Calculated properties

ClF3/a-SiO2 with 4.1 surface OH groups per nm², non-dissociative adsorption, θ = 0.69 nm⁻² by r²SCAN+rVV10 (remark: one small patch, and a learned potential made the glass; the surface is metastable, as it has a lower form) => deformation energy of the surface 0.07 eV, deformation energy of the adsorbate 0.06 eV, interaction energy of the deformed adsorbate and surface -0.89 eV, nonlocal dispersion term of the adsorption energy -0.25 eV, zero-point energy change on adsorption 0.02 eV, highest harmonic wavenumber of the adsorbate 721 cm-1